DFT results

[GAM] MgPb3SnTe5 [R3m, No. 160], R3m configuration, 7% heteroatomic pairs (remark: doubtful: it includes the strain energy of another functional's geometry): total energy with respect to the R3m configuration with 29% unlike-atom pairs = 3.828 meV per atom
[r²SCAN] In7P4As3 [R3m, No. 160], R3m configuration, 14% heteroatomic pairs: total energy with respect to the R3m configuration with 29% unlike-atom pairs = -0.128 meV per atom
[GGA-PBEsol] Al5P2AsSb2 [R3m], R3m order with 21% unlike pairs: total energy with respect to the R3m configuration with 29% unlike-atom pairs = -0.255 meV per atom
[r²SCAN] In4Al3Sb7 [R3m, No. 160], R3m configuration, 43% heteroatomic pairs: total energy with respect to the R3m configuration with 29% unlike-atom pairs = -0.853 meV per atom